Cu₂In (C2/c), +2.4% isotropic strain within the (010) plane
functional: r2SCAN meta-GGA
remark: without LO-TO splitting
highest-frequency Γ mode without LO–TO splitting: 194 cm-1